* MoPt7N16 in P-1, far pair: hybrid DFT (HSE06) (remark: doubtful: the moment doesn't fit the electron count, so bands are partly filled on this k-mesh) calculated widest gap near the Fermi level 0.748 eV, calculated gap between filled and empty levels 0.000 eV, net spin moment of the cell 5.25 μB, largest spin moment on one atom 1.726 μB
* magnesium cadmium zinc sulfide Mg2Cd2ZnS5 in Cm, no. 8: DFT (PBEsol) calculated widest gap near the Fermi level 1.936 eV, calculated gap between filled and empty levels 1.936 eV